[V(NH2OH)(H2O)5]³⁺ dissolved in water (octahedral, triplet, ligand bound by 1 O on N, protonated at amine N; ligand, in any protonation state: hydroxylamine) was studied in B3LYP-D4/C-PCM with 12 explicit outer waters, where its mean bond length from V to the ligand's O on N equals 1.910 Å, its average V–OH₂ bond length equals 2.051 Å, its number of hydrogen bonds donated to outer-sphere water molecules equals 12 and its number of H-bonds accepted from outer-shell waters equals 1.